First-principles data

one Mo atom on free-standing monolayer 1T-ZrS2 with one S vacancy in the upper face | r²SCAN+rVV10 (remark: this method missed its lab check) | adsorption energy at the most stable site, relative to the isolated atom (positive = bound): 3.98 eV | ΔE at the most stable site vs. bulk Mo: 2.01 eV | most favorable site energy, adatom on the perfect sheet as reference: -0.42 eV
the reaction cyclo[CH(CH2CH3)CH2CH2CH2CH2CH2]* → cyclo[C(CH2CH3)CH2CH2CH2CH2CH2]* + H* on Ru(10-15) | RPBE//rev-vdW-DF2 (remark: not checked against measurements) | energy of reaction with all species adsorbed separately: 0.16 eV
α-AlF3(01-12) carrying one AlF3 adspecies, reaction Al(NMe3)* + 3 F* → AlF3(NMe3)(g) at the added Al atom (originally bonded to 5 F), 1.92 nm² cell | RPBE//r²SCAN+rVV10 (remark: not checked against measurements; a state may be metastable) | etch product desorption energy: 1.10 eV
wurtzite GaN containing 8.33 at.% yttrium relative to total cations, (0001) film at +3% biaxial strain, one quasi-random Ga44Y4N48 cell, uniform polarization reversal through the layered hexagonal structure | LDA (remark: not checked against measurements) | polarization switching barrier: 366.9 meV per formula unit | total energy change on polarization reversal with the dopant configuration frozen: 0.3 meV per formula unit
CH3CHCHC* on Si-terminated HfSi(210) (cell axes b < c < a) | r²SCAN+rVV10//rev-vdW-DF2 (remark: the same calculation in rev-vdW-DF2 missed its lab check) | formation energy referenced to gas-phase CH4 and H2: 3.80 eV
reaction IrO(MeCp)* → IrO* + (MeCp)* on Ir(211) | rev-vdW-DF2 (remark: this method missed its lab check) | activation energy from the adsorbed reactant: 0.24 eV
wurtzite GaN in P63mc, P on N's site next to a vacancy of N, charge +3, atom: P with 4 Ga at 2.17 to 2.25 Å, part of the defect | r²SCAN | P Bader charge q (ground state): -0.99 e
one Cl atom replacing one O atom in amorphous In-Ga-Zn oxide (In:Ga:Zn atomic ratio 1:3:6), at an O site originally bonded to Ga at 1.82 Å, Ga at 1.83 Å, Zn at 1.98 Å | HISS (remark: a learned potential made the glass; not checked against measurements; one site in one model; the ion has left its site, so it's more like an interstitial near a neutral vacancy) | E_CBM - E(+/−): 0.34 eV
TiSi in Pnma, C trapped at a vacancy of Si, C next to 7 Ti and 2 Si, including the vacancy's formation, C taken from CH4 with release of H2, removed Si referred to the pure element | PBEsol on rescaled r²SCAN geometries (remark: not checked against measurements) | solution energy without ZPE correction: 3.40 eV | E_sol incl. r2SCAN ZPE: 2.79 eV
amorphous InGaZnO4 (cooled at 270 K/ps), Zn atom (with a share of the trapped electrons; neighbours O at 1.91, 1.94 and 1.94 Å; nearest metal Zn at 2.42 Å; 3.64 Å from the defect) at interstitial H (charge -1; as a hydroxyl; nearest metals In at 2.7 Å, In at 2.8 Å, Ga at 3.2 Å, In at 3.5 Å and Zn at 3.5 Å) | HSE06 ΔSCF on r²SCAN geometries (remark: not checked against measurements; a learned potential made the glass; it may ionize in a larger cell; metals trap two of the electrons, and in HSE06 such forms are almost never as stable as charge +1; without the cell's charged background, about 0.2 eV higher per unit of positive charge) | zinc 2p core-level binding energy minus its mean value in the film without defects: -0.68 eV
MgO in Fm-3m, B on Mg's site next to B on Mg's site, charge 0, C2 symmetry, local vibrational mode: the highest of 6, shared by the defect's B and B | r²SCAN (remark: its lab check passed, but had no case like this; the structure may be metastable in r2SCAN) | harm. freq.: 1344 cm^-1 | harmonic frequency with both ¹¹B atoms of the defect replaced by ¹⁰B: 1407 cm^-1
Be-doped tetragonal (P42/nmc) ZrO2 with Be on 3.12% of cation sites and compensating vacancies on 1.56% of O sites, stress-free, one quasi-random Zr31BeO63 cell | r²SCAN+rVV10 | mean atomic charge of Be from Bader analysis: 1.77 e | mean atomic charge of Zr from Bader analysis: 2.69 e | mean atomic charge of O from Bader analysis: -1.35 e